PBEsol run on tetragonal PbTiO₃, -2.4% biaxial strain in the (001) plane finished: strain normal to the (001) plane = 8.543 %
PBE run on FeNiB₂ (space group I4̄m2, tetragonal), -1.2% biaxial strain in the (001) plane finished: strain normal to the (001) plane = 1.056 %
PBE run on Ba₃GeO₅ (space group I4/mcm, tetragonal), +0.5% biaxial strain in the (001) plane finished: strain normal to the (001) plane = -0.486 %
PBEsol run on CoNiSi₄ (space group P4/mmm, tetragonal), -4.5% biaxial strain in the (001) plane finished: strain normal to the (001) plane = 6.050 %
PBE run on Cu2InGaS4 (space group I-4), -1% biaxial strain in the (001) plane finished: strain normal to the (001) plane = 1.201 %
PBEsol run on CoPd (space group P4/mmm, tetragonal), -1% biaxial strain in the (001) plane finished: strain normal to the (001) plane = 1.074 %
PBEsol run on ordered Na₂S₀.₅Se₀.₅ (space group P4/mmm, tetragonal), -1% biaxial strain in the (001) plane finished: strain normal to the (001) plane = 0.637 %
PBE run on tetragonal Sr₂MgWO₆, -2% biaxial strain in the (001) plane finished: strain normal to the (001) plane = 1.708 %
rev-vdW-DF2 run on SnPb₃O₄ (space group I4mm, tetragonal), +2.4% biaxial strain in the (001) plane finished: strain normal to the (001) plane = -3.506 %
r2SCAN run on SrCaHf2O6 (space group I-42m), -1.2% biaxial strain in the (001) plane finished: strain normal to the (001) plane = 0.598 %
r2SCAN run on YPaO₄ (space group I4₁/amd, tetragonal), +1.5% biaxial strain in the (001) plane finished: strain normal to the (001) plane = -0.749 %
PBEsol run on NbNiAl₂ (space group I4̄m2, tetragonal), +3% biaxial strain in the (001) plane finished: strain normal to the (001) plane = -3.472 %
PBEsol run on BaCaW₂O₈ (space group I4̄, tetragonal), -0.5% biaxial strain in the (001) plane finished: strain normal to the (001) plane = 0.510 %
PBEsol run on rutile-type ZrO2 (space group P42/mnm), +1.2% biaxial strain in the (001) plane finished: strain normal to the (001) plane = -0.749 %
PBE run on rutile IrO₂, -3% biaxial strain in the (001) plane finished: strain normal to the (001) plane = 1.869 %
PBEsol run on ordered Ga₀.₈₇₅Al₀.₁₂₅P (space group P4̄m2, tetragonal), +1.2% biaxial strain in the (001) plane finished: strain normal to the (001) plane = -1.105 %
PBE run on ordered Si₀.₅Ge₂.₅N₄ (space group I4̄, tetragonal), +1% biaxial strain in the (001) plane finished: strain normal to the (001) plane = -1.055 %
r2SCAN+D3(BJ) run on CuSn₃O₄ (space group P4mm, tetragonal), +1.6% biaxial strain in the (001) plane finished: strain normal to the (001) plane = -1.654 %
PBE run on VF₂ (space group P4₂/mnm, tetragonal), +1% biaxial strain in the (001) plane finished: strain normal to the (001) plane = -0.841 %
PBEsol run on NiSi₂ (space group I4/mcm, tetragonal), +0.8% biaxial strain in the (001) plane finished: strain normal to the (001) plane = -0.456 %
PBE run on Cu₂HgSiSe₄ (space group I4̄, tetragonal), -0.8% biaxial strain in the (001) plane (remark: doubtful) finished: strain normal to the (001) plane = 1.077 %
PBEsol run on CuFeSe₂ (space group P4̄2m, tetragonal), +1.5% biaxial strain in the (001) plane finished: strain normal to the (001) plane = -1.252 %
PBEsol run on FePdNi₆ (space group P4/mmm, tetragonal), +4.5% biaxial strain in the (001) plane finished: strain normal to the (001) plane = -5.676 %
PBE run on BaSrZr2O6 (space group P4/mmm), +1.5% biaxial strain in the (001) plane finished: strain normal to the (001) plane = -0.722 %
PBE run on LuBi₂O₄Cl (space group P4/mmm, tetragonal), -1.5% biaxial strain in the (001) plane finished: strain normal to the (001) plane = 1.014 %
PBEsol run on Pb₃ZrTi₂O₉ (space group P4mm, tetragonal), +1% biaxial strain in the (001) plane finished: strain normal to the (001) plane = -1.667 %
PBEsol run on NiCu₂Zn (space group P4/mmm, tetragonal), +0.8% biaxial strain in the (001) plane finished: strain normal to the (001) plane = -0.969 %
PBE+D3(BJ) run on tetragonal BiOI (space group P4/nmm, tetragonal), -0.8% biaxial strain in the (001) plane finished: strain normal to the (001) plane = 0.795 %
PBE run on V₆Cu₂CO (space group P4/mmm, tetragonal), -1.5% biaxial strain in the (001) plane finished: strain normal to the (001) plane = 1.122 %
PBE run on Hf₃VCN₃ (space group I4mm, tetragonal), +0.5% biaxial strain in the (001) plane (remark: doubtful) finished: strain normal to the (001) plane = -0.265 %
PBEsol run on rutile TiO2 (space group P42/mnm), +1.2% biaxial strain in the (001) plane finished: strain normal to the (001) plane = -0.737 %
rev-vdW-DF2 run on Fe3CoTe4 (space group P-4m2), +3% biaxial strain in the (001) plane finished: strain normal to the (001) plane = -2.382 %